Calculated properties

## α-cristobalite SiO2(101) with 4.9 single silanols per nm², band of the O-H stretch of hydrogen-bonded OH bonded to Hf and Si (one mode per cell) at the reacting site before the step O-HfI3* + H2S → O-HfI2(SH)* + HI (earlier: HfI4 binds at O-H and loses I as HI), 1.6 nm² cell
r²SCAN+rVV10 results
⟨d⟩ of the stretching bonds: 0.980 Å
bond-parallel Cartesian force constant k_∥ between the two bonded atoms: 41.9 eV/Å²
H···O H-bond distance: 2.10 Å